DFT results

compound, space group, system, functional, remark, result
indium gallium selenide InGaSe₂, P6̄m2, -, LDA, -, formation energy -0.50 eV/atom
hafnium germanate, P4̄m2, under an applied pressure of 16 GPa, PBE, doubtful, reciprocal of the direction-averaged inverse hole effective mass 1.457 m_e
Al4AsP3, P-43m, -, PBE, -, electron effective mass 0.31 m_e
CuNaB₂Te₄, I422, -, PBE, doubtful, N(E) within ~0.2 eV of EF 0.123 states/eV per atom
spinel iron(II) orthogermanate, -, in the Co₂GeO₄ lattice, r²SCAN, -, average nearest-neighbor distance ⟨dNN⟩ 1.855 Å; mean Fe-site bond distance (CN = 6) 2.084 Å
yttrium scandium indium nitride Y₂ScInN₄, R3m, -, PBE, -, calculated Eg^dir 1.495 eV
gold cadmium zirconium selenide Au₆CdZrSe₆, R3, "(0001) biaxial strain, ε = -0.75%", HSE06, -, calculated Eg^dir 1.314 eV
plumbous chloride, P4₂/mnm, -, GLLB-SC, -, reciprocal of the direction-averaged inverse hole effective mass 1.264 m_e